Relaxed structures from a DFT study of Ta substituting for Al at the (112)[1-10] symmetric tilt grain boundary in θ-CuAl2

They can include metastable forms and reference structures, such as a clean host or a free molecule. Learned potentials proposed many of the starting structures, and made any amorphous part.

A periodic cell (Al91Cu46Ta), relaxed in r2SCAN with the first 26 atoms held:
138
Lattice="8.4873 4.8752 0 0 9.7504 0 0 0 24.1337" pbc="T T T"
Cu 2.206 10.492 0.028
Al 5.259 6.214 0.235
Cu 5.397 8.657 0.212
Al 5.373 11.349 0.301
Al 1.018 3.475 0.866
Al 1.043 8.431 1.056
Cu 7.33 7.245 1.544
Cu 3.241 7.186 1.645
Cu 7.439 12.091 1.563
Cu 3.236 2.311 1.651
Al 3.938 4.649 1.85
Al 6.684 4.675 1.794
Al 3.839 9.618 1.832
Al 6.823 9.653 1.849
Cu 1.075 7.252 22.241
Cu 5.279 7.357 22.188
Al 4.603 9.841 22.171
Cu 5.276 12.266 22.185
Cu 1.073 2.346 22.286
Al 7.438 8.477 22.813
Al 7.352 13.242 23.09
Al 3.236 3.047 23.456
Al 3.141 7.976 23.458
Al 8.261 5.855 23.911
Al 8.46 10.733 23.936
Cu 2.489 5.522 24.067
Al 1.091 1.108 2.418
Al 1.132 5.882 2.391
Al 5.327 7.298 3.093
Al 5.348 12.132 3.078
Al 2.429 3.534 3.83
Cu 3.231 6.013 3.812
Cu 7.459 6.044 3.756
Al 2.442 8.416 3.836
Al 8.258 8.431 3.785
Cu 3.23 10.896 3.845
Cu 7.497 10.94 3.803
Al 8.265 13.341 3.777
Al 5.372 4.735 4.458
Al 5.357 9.613 4.469
Al 1.108 1.241 5.238
Al 1.127 6.115 5.239
Al 4.023 2.384 5.902
Cu 3.249 4.814 5.885
Cu 7.506 4.858 5.87
Al 4.004 7.252 5.9
Al 6.724 7.285 5.874
Cu 3.229 9.706 5.924
Cu 7.486 9.723 5.86
Al 6.737 12.179 5.896
Al 1.123 3.594 6.547
Al 1.114 8.452 6.575
Al 5.397 4.915 7.274
Al 5.357 9.778 7.291
Cu 7.488 8.537 7.942
Al 8.277 11.024 7.945
Cu 3.292 3.649 7.978
Al 2.458 6.053 7.978
Al 8.306 6.169 7.995
Cu 3.248 8.466 7.974
Al 2.472 10.972 8.035
Cu 7.504 13.434 7.988
Al 5.381 7.229 8.607
Al 5.423 12.126 8.592
Al 1.149 3.614 9.338
Al 1.146 8.694 9.405
Al 6.739 9.864 9.851
Al 4.07 4.814 10.048
Al 7.047 5.029 10.032
Al 3.869 9.711 10.011
Cu 3.363 2.441 10.075
Cu 3.246 7.212 10.068
Cu 7.397 7.435 10.178
Cu 7.42 12.237 10.199
Al 1.065 6.142 10.692
Ta 1.264 1.27 11.04
Al 5.32 6.749 11.358
Al 5.289 11.497 11.421
Al 0.148 3.859 11.815
Al 0.108 8.709 11.909
Cu 6.041 4.113 12.003
Cu 6.103 9.107 12.064
Al 3.002 8.484 12.188
Al 3.12 3.254 12.347
Cu 3.096 6.012 12.257
Al 7.496 6.197 12.886
Al 7.481 11.124 12.993
Cu 1.051 2.556 13.642
Cu 1.109 7.376 13.66
Cu 5.24 7.42 13.687
Cu 5.221 12.3 13.735
Al 1.724 9.992 13.811
Al 1.663 4.994 13.9
Al 4.6 5.017 13.906
Al 4.502 9.94 13.886
Al 7.345 8.675 14.44
Al 7.338 13.589 14.445
Al 3.142 7.351 15.125
Al 3.14 2.496 15.159
Al 0.209 1.31 15.844
Cu 0.99 3.693 15.844
Al 0.211 6.199 15.833
Cu 1 8.611 15.794
Cu 5.251 3.746 15.898
Al 6.026 6.221 15.893
Cu 5.233 8.609 15.865
Al 6.034 11.082 15.864
Al 3.123 5.029 16.532
Al 3.118 9.879 16.509
Al 7.353 8.534 17.271
Al 7.373 13.411 17.274
Al 1.77 2.467 17.925
Cu 0.998 4.915 17.912
Al 1.76 7.349 17.914
Cu 1.004 9.782 17.905
Cu 5.243 4.934 17.977
Al 4.471 7.373 17.96
Cu 5.245 9.815 17.961
Al 4.479 12.248 17.957
Al 7.371 6.186 18.581
Al 7.374 11.061 18.582
Al 3.123 9.72 19.347
Al 3.122 4.851 19.362
Cu 0.998 1.233 20.006
Al 0.198 3.614 19.985
Al 6.037 3.678 20.047
Cu 0.998 6.11 20.007
Al 0.215 8.493 19.992
Cu 5.253 6.148 20.051
Al 6.021 8.562 20.058
Cu 5.254 11.009 20.06
Al 3.125 2.496 20.684
Al 3.125 7.388 20.683
Al 7.38 5.937 21.375
Al 7.395 10.928 21.395
Al 1.725 4.748 21.905
Al 1.761 9.656 21.917
Al 4.549 4.927 22.081

A periodic cell (Al91Cu46Ta), relaxed in r2SCAN with the first 26 atoms held:
138
Lattice="8.4873 4.8752 0 0 9.7504 0 0 0 24.1337" pbc="T T T"
Cu 2.206 10.492 0.028
Al 5.259 6.214 0.235
Cu 5.397 8.657 0.212
Al 5.373 11.349 0.301
Al 1.018 3.475 0.866
Al 1.043 8.431 1.056
Cu 7.33 7.245 1.544
Cu 3.241 7.186 1.645
Cu 7.439 12.091 1.563
Cu 3.236 2.311 1.651
Al 3.938 4.649 1.85
Al 6.684 4.675 1.794
Al 3.839 9.618 1.832
Al 6.823 9.653 1.849
Cu 1.075 7.252 22.241
Cu 5.279 7.357 22.188
Al 4.603 9.841 22.171
Cu 5.276 12.266 22.185
Cu 1.073 2.346 22.286
Al 7.438 8.477 22.813
Al 7.352 13.242 23.09
Al 3.236 3.047 23.456
Al 3.141 7.976 23.458
Al 8.261 5.855 23.911
Al 8.46 10.733 23.936
Cu 2.489 5.522 24.067
Al 1.09 1.1 2.401
Al 1.132 5.88 2.389
Al 5.324 7.285 3.085
Al 5.347 12.121 3.073
Cu 7.46 6.035 3.732
Al 2.419 3.533 3.823
Cu 3.231 6.003 3.808
Al 2.45 8.401 3.821
Al 8.251 8.42 3.769
Cu 3.224 10.89 3.831
Cu 7.489 10.924 3.791
Al 8.268 13.318 3.754
Al 5.353 4.73 4.445
Al 5.353 9.6 4.466
Al 1.102 1.199 5.213
Al 1.122 6.077 5.218
Cu 7.484 4.807 5.814
Al 6.697 7.255 5.846
Cu 7.482 9.7 5.844
Al 4.009 2.368 5.894
Cu 3.234 4.794 5.884
Al 4.009 7.235 5.905
Cu 3.24 9.676 5.891
Al 6.707 12.134 5.86
Al 1.133 3.567 6.513
Al 1.107 8.424 6.501
Al 5.367 4.884 7.236
Al 5.356 9.734 7.301
Al 8.339 6.064 7.828
Cu 7.507 8.495 7.888
Al 8.241 10.961 7.944
Cu 7.481 13.356 7.934
Cu 3.248 3.622 7.996
Al 2.425 6.043 7.98
Cu 3.221 8.461 7.975
Al 2.513 10.929 7.972
Al 5.354 7.221 8.622
Al 5.368 12.1 8.597
Al 1.126 3.672 9.345
Al 1.106 8.644 9.275
Al 6.742 4.913 9.846
Cu 7.609 7.217 9.922
Al 6.723 9.725 9.897
Cu 3.227 2.365 10.096
Al 3.94 4.826 10.095
Cu 3.134 7.265 10.123
Al 3.962 9.648 10.073
Cu 7.432 12.211 10.193
Al 0.988 6.011 10.753
Al 1.196 1.37 11.07
Al 5.246 11.734 11.335
Ta 5.494 6.783 11.382
Al 0.326 8.686 11.795
Al 8.068 8.474 11.947
Cu 6.403 4.122 12.136
Cu 5.705 9.403 12.136
Cu 3.03 5.872 12.211
Al 3.082 3.276 12.369
Al 3.262 8.323 12.4
Al 7.45 11.188 12.826
Al 7.366 6.125 13.318
Cu 1.012 2.487 13.622
Cu 1.171 7.345 13.645
Al 1.389 4.919 13.679
Cu 5.228 12.315 13.717
Al 4.735 5.109 13.759
Al 1.689 9.896 13.842
Cu 5.273 7.588 13.85
Al 4.356 10.04 14.107
Al 7.407 13.425 14.494
Al 7.319 8.887 14.576
Al 3.112 2.533 15.143
Al 3.156 7.371 15.253
Cu 1.011 3.721 15.835
Al 0.271 6.187 15.842
Cu 1.003 8.585 15.839
Al 0.211 1.315 15.851
Cu 5.228 3.785 15.865
Al 5.999 6.256 15.938
Al 6.078 11.149 15.946
Cu 5.244 8.677 15.981
Al 3.134 5.023 16.526
Al 3.101 9.932 16.593
Al 7.385 8.557 17.345
Al 7.362 13.424 17.291
Al 1.78 2.481 17.941
Cu 1.024 4.916 17.934
Al 1.767 7.36 17.934
Cu 0.993 9.792 17.928
Cu 5.25 4.951 17.977
Al 4.471 7.404 18.014
Cu 5.252 9.859 18.021
Al 4.48 12.287 17.987
Al 7.372 6.198 18.593
Al 7.389 11.084 18.612
Al 3.135 4.85 19.371
Al 3.12 9.737 19.389
Cu 0.994 1.24 20.017
Al 0.205 3.62 19.995
Cu 1.006 6.119 20.014
Al 0.208 8.502 20.007
Al 6.03 3.691 20.056
Cu 5.258 6.158 20.062
Al 6.033 8.579 20.087
Cu 5.257 11.027 20.091
Al 3.122 2.509 20.697
Al 3.129 7.394 20.692
Al 7.381 5.929 21.384
Al 7.397 10.921 21.408
Al 1.727 4.75 21.912
Al 1.751 9.656 21.926
Al 4.535 4.928 22.081

A slab (Al91Cu46Ta), relaxed in r2SCAN with the first 26 atoms held:
138
Lattice="8.4873 4.8752 0 0 9.7504 0 0 0 36.73" pbc="T T F"
Al 4.653 9.861 16.33
Cu 5.326 12.283 16.344
Cu 1.134 2.365 16.442
Cu 1.128 7.278 16.404
Cu 5.34 7.372 16.353
Al 7.498 8.501 16.944
Al 7.402 13.268 17.236
Al 3.289 3.054 17.622
Al 3.202 7.982 17.62
Al 0.022 5.878 18.091
Al 8.321 5.877 18.073
Cu 2.542 5.522 18.235
Cu 2.274 10.495 18.33
Al 5.314 6.227 18.544
Cu 5.461 8.673 18.502
Al 5.428 11.358 18.605
Al 1.071 3.484 19.176
Al 1.094 8.432 19.334
Cu 7.394 7.242 19.864
Cu 7.496 12.094 19.878
Cu 3.29 2.313 19.969
Cu 3.291 7.186 19.957
Al 6.75 4.679 20.083
Al 3.899 9.619 20.14
Al 6.899 9.654 20.135
Al 3.986 4.658 20.159
Al 3.204 8.313 6.545
Al 3.199 3.479 6.976
Cu 3.198 6.04 7.178
Al 7.554 6.229 7.545
Al 7.322 11.1 7.54
Al 1.128 4.961 7.661
Al 5.258 4.966 7.693
Cu 1.132 7.434 7.792
Cu 5.269 7.441 7.807
Cu 1.137 2.537 7.921
Cu 5.263 12.292 7.933
Al 1.748 9.943 7.955
Al 4.639 9.948 7.98
Al 7.389 8.647 8.605
Al 7.49 13.517 8.596
Al 3.202 7.391 9.35
Al 3.204 2.398 9.472
Cu 1.093 3.788 10.005
Cu 5.313 3.793 10.027
Al 0.333 6.219 10.023
Al 6.064 6.236 10.046
Cu 1.067 8.613 10.009
Cu 5.324 8.624 10.043
Al 0.315 1.346 10.063
Al 6.085 11.107 10.082
Al 3.201 5.055 10.682
Al 3.194 9.83 10.711
Al 7.44 8.578 11.437
Al 7.439 13.451 11.436
Al 1.837 2.512 12.096
Cu 1.075 4.945 12.104
Cu 5.318 4.96 12.132
Al 1.841 7.388 12.088
Al 4.541 7.402 12.115
Cu 1.065 9.82 12.104
Cu 5.321 9.84 12.148
Al 4.559 12.283 12.121
Al 7.441 6.225 12.748
Al 7.44 11.099 12.753
Al 3.197 4.883 13.523
Al 3.19 9.726 13.52
Cu 1.067 1.268 14.181
Al 0.257 3.644 14.151
Al 6.099 3.704 14.212
Cu 1.058 6.145 14.174
Cu 5.325 6.172 14.214
Al 0.273 8.527 14.163
Al 6.085 8.586 14.228
Cu 5.315 11.036 14.23
Al 3.188 2.526 14.852
Al 3.192 7.403 14.863
Al 7.443 5.949 15.544
Al 7.451 10.954 15.561
Al 1.781 4.775 16.07
Al 1.817 9.68 16.084
Al 4.596 4.947 16.241
Al 1.143 1.102 20.707
Al 1.187 5.905 20.711
Al 5.367 7.285 21.385
Al 5.407 12.137 21.379
Cu 7.496 6.054 22.034
Al 2.492 8.411 22.146
Al 8.304 8.432 22.109
Cu 7.548 10.919 22.1
Al 8.32 13.319 22.065
Al 2.472 3.556 22.161
Cu 3.273 6.011 22.15
Cu 3.281 10.915 22.152
Al 5.414 9.609 22.714
Al 5.363 4.748 22.763
Al 1.137 1.201 23.509
Al 1.156 6.161 23.571
Cu 7.496 4.82 24.079
Al 6.693 12.142 24.129
Al 6.761 7.265 24.171
Cu 3.257 9.687 24.2
Cu 7.558 9.728 24.201
Al 3.952 2.405 24.28
Cu 3.231 4.85 24.288
Al 4.035 7.268 24.278
Al 1.156 3.549 24.915
Al 1.156 8.477 24.933
Al 5.374 9.791 25.423
Al 5.371 4.928 25.575
Al 8.371 6.044 26.147
Cu 7.405 13.35 26.157
Cu 7.572 8.457 26.265
Al 8.337 11.047 26.327
Cu 3.166 3.667 26.421
Cu 3.356 8.557 26.382
Al 2.543 10.923 26.416
Al 2.549 6.212 26.46
Al 5.242 12.188 26.975
Al 5.389 7.221 27.052
Ta 1.038 8.666 27.763
Al 6.287 9.823 27.815
Al 1.061 3.783 27.922
Al 6.82 5.002 28.02
Cu 7.259 12.066 28.423
Al 3.557 4.871 28.645
Cu 7.375 7.533 28.607
Cu 3.279 2.456 28.655
Cu 3.361 7.302 28.678
Al 3.398 9.731 28.763
Al 0.936 1.291 28.927
Al 1.083 6.269 29.07
Cu 5.505 3.798 29.693
Cu 5.386 8.667 29.744
Al 5.468 6.279 29.883
Al 5.31 11.174 29.947
Al 7.642 9.649 30.097
Al 7.984 13.701 30.166

A slab (Al91Cu46Ta), relaxed in r2SCAN with the first 26 atoms held:
138
Lattice="8.4873 4.8752 0 0 9.7504 0 0 0 36.73" pbc="T T F"
Al 4.653 9.861 16.33
Cu 5.326 12.283 16.344
Cu 1.134 2.365 16.442
Cu 1.128 7.278 16.404
Cu 5.34 7.372 16.353
Al 7.498 8.501 16.944
Al 7.402 13.268 17.236
Al 3.289 3.054 17.622
Al 3.202 7.982 17.62
Al 0.022 5.878 18.091
Al 8.321 5.877 18.073
Cu 2.542 5.522 18.235
Cu 2.274 10.495 18.33
Al 5.314 6.227 18.544
Cu 5.461 8.673 18.502
Al 5.428 11.358 18.605
Al 1.071 3.484 19.176
Al 1.094 8.432 19.334
Cu 7.394 7.242 19.864
Cu 7.496 12.094 19.878
Cu 3.29 2.313 19.969
Cu 3.291 7.186 19.957
Al 6.75 4.679 20.083
Al 3.899 9.619 20.14
Al 6.899 9.654 20.135
Al 3.986 4.658 20.159
Al 3.21 8.225 6.52
Cu 3.205 5.954 7.122
Al 1.01 4.933 7.348
Al 5.395 4.938 7.382
Al 7.578 6.243 7.399
Al 7.316 11.117 7.406
Cu 1.147 7.391 7.727
Cu 5.267 7.397 7.742
Al 1.732 9.933 7.839
Cu 1.087 2.517 7.906
Al 4.68 9.931 7.859
Cu 5.321 12.271 7.928
Al 3.201 3.697 8.025
Al 7.37 8.649 8.544
Al 7.527 13.521 8.543
Al 3.21 7.06 9.308
Ta 3.209 11.503 9.797
Al 0.361 6.149 9.903
Al 6.057 6.16 9.931
Cu 1.117 8.577 9.929
Al 0.298 1.304 10.01
Cu 1.074 3.726 9.955
Cu 5.345 3.733 9.977
Cu 5.297 8.582 9.957
Al 6.12 11.064 10.033
Al 3.205 4.732 10.722
Al 3.204 9.183 11.017
Al 7.426 8.584 11.369
Al 7.467 13.461 11.37
Al 1.843 2.528 12.12
Cu 1.054 4.931 12.062
Cu 5.349 4.941 12.096
Al 1.766 7.297 12.092
Al 4.632 7.308 12.122
Cu 1.092 9.81 12.078
Cu 5.311 9.823 12.12
Al 4.566 12.295 12.136
Al 7.457 6.221 12.704
Al 7.434 11.1 12.707
Al 3.2 4.881 13.522
Al 3.206 9.707 13.663
Al 0.259 3.651 14.137
Cu 1.075 1.268 14.165
Al 6.107 3.706 14.204
Cu 1.059 6.136 14.166
Cu 5.329 6.163 14.208
Al 0.27 8.526 14.161
Al 6.098 8.587 14.23
Cu 5.319 11.039 14.211
Al 3.19 2.527 14.846
Al 3.192 7.381 14.901
Al 7.457 5.971 15.522
Al 7.444 10.965 15.542
Al 1.776 4.775 16.075
Al 1.785 9.677 16.107
Al 4.611 4.945 16.247
Al 1.147 1.105 20.708
Al 1.186 5.897 20.695
Al 5.378 7.29 21.396
Al 5.402 12.126 21.385
Cu 7.511 6.038 22.041
Al 2.466 3.541 22.134
Cu 3.275 6.014 22.136
Al 2.487 8.416 22.136
Al 8.302 8.424 22.087
Cu 7.549 10.93 22.091
Al 8.312 13.327 22.068
Cu 3.272 10.902 22.161
Al 5.393 4.734 22.741
Al 5.397 9.605 22.742
Al 1.136 1.231 23.543
Al 1.154 6.108 23.552
Cu 7.524 4.835 24.131
Cu 3.244 4.811 24.218
Al 6.741 7.262 24.151
Cu 3.245 9.689 24.221
Cu 7.527 9.706 24.15
Al 6.742 12.141 24.152
Al 4.002 2.395 24.259
Al 4.002 7.267 24.252
Al 1.145 3.571 24.911
Al 1.145 8.45 24.907
Al 5.36 4.921 25.488
Al 5.361 9.794 25.488
Al 8.346 6.106 26.235
Cu 7.5 8.461 26.221
Al 8.344 10.983 26.245
Cu 7.502 13.342 26.21
Cu 3.227 3.639 26.362
Al 2.526 6.095 26.351
Cu 3.232 8.514 26.36
Al 2.529 10.969 26.355
Al 5.307 7.293 26.994
Al 5.307 12.173 26.991
Al 1.038 3.644 27.786
Al 1.039 8.519 27.777
Al 6.478 5.003 27.851
Al 6.468 9.878 27.853
Cu 7.355 7.355 28.543
Cu 7.354 12.231 28.537
Cu 3.258 2.388 28.596
Al 3.432 4.828 28.611
Cu 3.256 7.264 28.592
Al 3.432 9.702 28.617
Al 1.004 1.218 28.955
Al 1.004 6.096 28.956
Cu 5.363 3.726 29.61
Cu 5.362 8.601 29.615
Al 5.335 6.23 29.933
Al 5.338 11.106 29.941
Al 7.637 4.588 30.196
Al 7.635 9.471 30.196

A slab (Al91Cu46Ta), relaxed in r2SCAN with the first 26 atoms held:
138
Lattice="8.4873 4.8752 0 0 9.7504 0 0 0 36.73" pbc="T T F"
Al 4.653 9.861 16.33
Cu 5.326 12.283 16.344
Cu 1.134 2.365 16.442
Cu 1.128 7.278 16.404
Cu 5.34 7.372 16.353
Al 7.498 8.501 16.944
Al 7.402 13.268 17.236
Al 3.289 3.054 17.622
Al 3.202 7.982 17.62
Al 0.022 5.878 18.091
Al 8.321 5.877 18.073
Cu 2.542 5.522 18.235
Cu 2.274 10.495 18.33
Al 5.314 6.227 18.544
Cu 5.461 8.673 18.502
Al 5.428 11.358 18.605
Al 1.071 3.484 19.176
Al 1.094 8.432 19.334
Cu 7.394 7.242 19.864
Cu 7.496 12.094 19.878
Cu 3.29 2.313 19.969
Cu 3.291 7.186 19.957
Al 6.75 4.679 20.083
Al 3.899 9.619 20.14
Al 6.899 9.654 20.135
Al 3.986 4.658 20.159
Al 3.182 8.313 6.508
Al 3.122 3.471 6.945
Cu 3.172 6.04 7.157
Al 7.5 6.238 7.462
Al 7.299 11.208 7.485
Al 5.222 4.945 7.606
Al 1.071 4.982 7.559
Cu 1.133 7.436 7.721
Cu 5.242 7.469 7.729
Al 1.544 9.905 7.819
Cu 1.072 2.559 7.861
Cu 5.172 12.301 7.904
Al 4.509 9.978 7.98
Al 7.347 8.693 8.46
Ta 7.463 13.606 8.726
Al 3.247 7.4 9.302
Al 3.107 2.374 9.411
Cu 1.013 3.81 9.929
Al 0.307 1.288 10.019
Al 6.035 6.159 9.995
Al 0.341 6.309 9.954
Cu 1.194 8.628 10.042
Cu 5.377 8.622 9.98
Al 6.072 11.193 10.029
Cu 5.173 3.788 10.05
Al 3.146 5.061 10.669
Al 3.237 9.836 10.717
Al 7.435 8.551 11.403
Al 7.424 13.473 11.469
Cu 1.04 4.974 12.041
Al 1.772 2.523 12.064
Cu 5.275 4.957 12.148
Al 1.9 7.388 12.098
Al 4.589 7.408 12.089
Cu 1.087 9.823 12.126
Cu 5.341 9.862 12.096
Al 4.48 12.275 12.128
Al 7.434 11.118 12.746
Al 7.43 6.213 12.765
Al 3.161 4.897 13.522
Al 3.214 9.749 13.526
Al 0.251 3.658 14.121
Cu 1.075 1.282 14.187
Al 6.092 3.704 14.2
Cu 1.057 6.144 14.163
Cu 5.304 6.178 14.218
Al 0.262 8.529 14.152
Al 6.081 8.59 14.205
Cu 5.31 11.034 14.226
Al 3.19 2.536 14.851
Al 3.183 7.41 14.858
Al 7.439 5.94 15.535
Al 7.451 10.961 15.545
Al 1.772 4.772 16.068
Al 1.801 9.678 16.091
Al 4.599 4.945 16.25
Al 1.141 1.104 20.707
Al 1.183 5.895 20.693
Al 5.377 7.289 21.394
Al 5.401 12.124 21.386
Cu 7.507 6.038 22.044
Al 2.463 3.542 22.135
Cu 3.274 6.016 22.137
Al 2.484 8.416 22.136
Al 8.299 8.424 22.091
Cu 7.548 10.929 22.093
Al 8.308 13.327 22.07
Cu 3.269 10.902 22.158
Al 5.393 4.733 22.739
Al 5.395 9.607 22.742
Al 1.133 1.23 23.54
Al 1.151 6.107 23.552
Cu 7.522 4.834 24.135
Cu 3.243 4.811 24.216
Al 6.74 7.262 24.151
Cu 3.241 9.691 24.222
Cu 7.523 9.706 24.152
Al 6.739 12.141 24.152
Al 4.001 2.393 24.256
Al 3.999 7.268 24.252
Al 1.143 3.571 24.908
Al 1.144 8.449 24.907
Al 5.357 4.919 25.488
Al 5.357 9.795 25.49
Al 8.346 6.105 26.237
Cu 7.499 8.46 26.222
Al 8.342 10.981 26.245
Cu 7.5 13.341 26.212
Cu 3.226 3.638 26.359
Al 2.524 6.094 26.35
Cu 3.229 8.513 26.36
Al 2.529 10.968 26.356
Al 5.305 7.294 26.994
Al 5.306 12.174 26.994
Al 1.039 3.642 27.783
Al 1.038 8.518 27.778
Al 6.477 5.005 27.851
Al 6.468 9.879 27.854
Cu 7.353 7.357 28.544
Cu 7.353 12.231 28.539
Cu 3.254 2.388 28.596
Al 3.431 4.828 28.608
Cu 3.252 7.264 28.593
Al 3.427 9.701 28.618
Al 1 1.217 28.954
Al 1.002 6.093 28.954
Cu 5.359 3.727 29.608
Cu 5.359 8.603 29.616
Al 5.334 6.231 29.932
Al 5.332 11.108 29.939
Al 7.633 4.587 30.197
Al 7.629 9.478 30.201

A slab (Al91Cu46Ta), relaxed in r2SCAN with the first 26 atoms held:
138
Lattice="8.4873 4.8752 0 0 9.7504 0 0 0 36.73" pbc="T T F"
Al 4.653 9.861 16.33
Cu 5.326 12.283 16.344
Cu 1.134 2.365 16.442
Cu 1.128 7.278 16.404
Cu 5.34 7.372 16.353
Al 7.498 8.501 16.944
Al 7.402 13.268 17.236
Al 3.289 3.054 17.622
Al 3.202 7.982 17.62
Al 0.022 5.878 18.091
Al 8.321 5.877 18.073
Cu 2.542 5.522 18.235
Cu 2.274 10.495 18.33
Al 5.314 6.227 18.544
Cu 5.461 8.673 18.502
Al 5.428 11.358 18.605
Al 1.071 3.484 19.176
Al 1.094 8.432 19.334
Cu 7.394 7.242 19.864
Cu 7.496 12.094 19.878
Cu 3.29 2.313 19.969
Cu 3.291 7.186 19.957
Al 6.75 4.679 20.083
Al 3.899 9.619 20.14
Al 6.899 9.654 20.135
Al 3.986 4.658 20.159
Al 3.195 8.091 6.411
Al 3.319 3.392 6.964
Al 7.835 5.723 7.268
Cu 3.304 5.898 7.265
Al 1.165 4.775 7.38
Al 5.416 4.843 7.633
Cu 5.324 7.386 7.685
Cu 1.265 2.322 7.786
Cu 1.148 7.189 7.773
Al 1.805 9.684 7.9
Al 4.488 9.85 7.918
Cu 5.269 12.139 7.926
Ta 7.203 10.332 8.05
Al 7.485 13.054 8.524
Al 7.517 7.865 8.686
Al 3.245 7.437 9.27
Al 3.199 2.382 9.491
Cu 1.072 3.751 9.9
Cu 5.435 8.632 9.939
Al 0.433 1.215 10.019
Cu 5.294 3.77 9.992
Al 5.973 6.142 10.009
Cu 1.049 8.551 9.982
Al 0.321 6.185 10.056
Al 6.022 11.135 10.216
Al 3.184 5.065 10.622
Al 3.219 9.772 10.7
Al 7.456 8.585 11.428
Al 7.434 13.44 11.427
Al 1.821 2.506 12.076
Cu 1.089 4.929 12.072
Cu 5.313 4.956 12.111
Al 1.858 7.366 12.075
Al 4.561 7.41 12.064
Cu 1.071 9.797 12.097
Al 4.514 12.29 12.145
Cu 5.315 9.809 12.165
Al 7.44 6.221 12.743
Al 7.445 11.089 12.766
Al 3.186 4.883 13.508
Al 3.192 9.721 13.52
Al 0.271 3.642 14.139
Cu 1.069 1.26 14.177
Al 6.088 3.705 14.199
Cu 1.061 6.139 14.173
Cu 5.313 6.171 14.204
Al 0.275 8.52 14.151
Al 6.09 8.578 14.228
Cu 5.31 11.036 14.237
Al 3.185 2.527 14.856
Al 3.188 7.398 14.862
Al 7.442 5.942 15.531
Al 7.453 10.95 15.557
Al 1.779 4.777 16.072
Al 1.808 9.677 16.086
Al 4.601 4.945 16.242
Al 1.144 1.102 20.709
Al 1.185 5.891 20.692
Al 5.376 7.288 21.394
Al 5.403 12.125 21.389
Cu 7.509 6.038 22.043
Al 2.465 3.54 22.134
Cu 3.275 6.016 22.136
Al 2.487 8.416 22.135
Al 8.301 8.424 22.091
Cu 7.551 10.929 22.092
Al 8.311 13.326 22.071
Cu 3.27 10.901 22.16
Al 5.395 4.733 22.741
Al 5.397 9.605 22.741
Al 1.135 1.229 23.542
Al 1.153 6.108 23.552
Cu 7.523 4.835 24.135
Cu 3.243 4.81 24.215
Al 6.74 7.262 24.152
Cu 3.244 9.689 24.223
Cu 7.526 9.705 24.153
Al 6.742 12.14 24.153
Al 4.002 2.393 24.256
Al 4.001 7.267 24.25
Al 1.143 3.567 24.909
Al 1.146 8.449 24.909
Al 5.358 4.918 25.488
Al 5.36 9.793 25.49
Al 8.348 6.104 26.239
Cu 7.5 8.46 26.224
Al 8.344 10.98 26.244
Cu 7.503 13.34 26.214
Al 2.526 6.094 26.349
Cu 3.227 3.637 26.36
Cu 3.233 8.513 26.361
Al 2.531 10.967 26.356
Al 5.308 7.292 26.993
Al 5.308 12.172 26.991
Al 1.04 3.64 27.783
Al 6.475 5.002 27.85
Al 1.039 8.519 27.78
Al 6.47 9.879 27.855
Cu 7.355 7.355 28.545
Cu 7.355 12.23 28.54
Cu 3.259 2.388 28.596
Al 3.434 4.827 28.607
Cu 3.256 7.263 28.591
Al 3.429 9.701 28.619
Al 1.005 1.217 28.957
Al 1.003 6.092 28.952
Cu 5.362 3.726 29.611
Cu 5.36 8.602 29.615
Al 5.336 6.23 29.932
Al 5.336 11.106 29.942
Al 7.639 4.586 30.192
Al 7.631 9.474 30.202
